First-principles data

Task: estimate the r2SCAN result for an In atom (bonded to 5 O; to 6 O without the defect; 2.62 Å from the defect) at an O vacancy (charge +2; the missing O was bonded to 1 In, 1 Ga and 1 Zn; nearest metals In at 2.6 Å, Zn at 2.7 Å, Zn at 2.8 Å, Ga at 2.9 Å and In at 3.1 Å) in amorphous InGaZnO4 (cooled at 270 K/ps) (remark: not checked against measurements; a learned potential made the glass; includes a lasting rearrangement of the glass; without the cell's charged background, about 0.2 eV higher per unit of positive charge; with the core hole its sign may differ).
Answer: initial-state In 1s binding-energy shift (relative to its element's mean in the defect-free film) 0.07 eV and initial-state In 1s binding-energy shift (relative to the same atom without the defect) 0.44 eV